DFT results

Crystal  Symmetry  Case  Method  Energy of substitution [eV]
Al2Ta3C  P4132, No. 213  Cl_C, 1-in-4 replacement  DFT (r2SCAN)  3.17